{"compound": "regular network Ga-O bond near the interface of a-InGa₃Zn₂O₈ with an a-HfO₂ overlayer", "system": "2.2 Å into the amorphous InGa3Zn2O8 from interface 1, total charge 0, reaction: Ga-O + NH3 → Ga-NH2 + H-O", "method": "r2SCAN", "remark": "one path at one site in one model; more than one step, with one saddle converged; not checked against measurements", "E_TS relative to neutral site + NH₃(g) [eV]": 1.34}
{"compound": "V_O near the Si₄O₅N₂/Si(001) interface", "system": "0.3 Å into the amorphous Si4O5N2 from interface 1, total charge 0, reaction: Si-Si + NH3 → Si-NH2 + H-Si", "method": "r2SCAN", "remark": "one path at one site in one model; an end point may not be fully relaxed; more than one step, with one saddle converged; not checked against measurements", "E_TS relative to neutral site + NH₃(g) [eV]": 1.83}
{"compound": "regular Ge-Ge bond near the GeO₂/Ge(001) interface", "system": "1.1 Å into the Ge from interface 1, total charge 0, reaction: among the atoms of Ge-Ge + NH3, a step that breaks Ge-Ge, Ge-Ge, Ge-N and N-H and forms Ge-H, Ge-N and Ge-H", "method": "r2SCAN+rVV10", "remark": "one path at one site in one model; a more direct path may be much lower; not checked against measurements", "E_TS relative to neutral site + NH₃(g) [eV]": 2.64}
{"compound": "regular network Zn-O bond near the interface of a-InGaZnO₄ with an a-SiO₂ overlayer", "system": "0.6 Å into the amorphous SiO2 from interface 1, total charge 0, reaction: among the atoms of Zn-O + NH3, a step that breaks In-O, In-O, Zn-O, Zn-O, Zn-O, Si-N and N-H and forms In-O, Zn-N, Zn-O, Zn-N and O-H", "method": "RPBE", "remark": "one path at one site in one model; a more direct path may be much lower; may include a change elsewhere in the stack; not checked against measurements", "E_TS relative to neutral site + NH₃(g) [eV]": 4.45}